Calculated properties

Task: estimate the DFT (PBEsol) result for Mo$_3$Co (Pm$\bar{3}$n).
Answer: DOS near E$_F$ (about ±0.4 eV) 1.103 states/eV per atom, spin polarization near the Fermi level -16.05 % and highest spin moment of any atom 1.055 Bohr magnetons